DFT results

compound; space group; method; volume [Å³ per atom]
Ca2SbI; No. 166; revTPSS; 34.6